{"formula": "monoclinic YMg2TaO6", "sg": "Pc, #7", "xc": "DFT-r2SCAN", "ε_∞": 3.96, "min ω_opt(Γ) [cm^-1]": 84, "highest Γ-point phonon frequency including LO–TO splitting [cm^-1]": 799}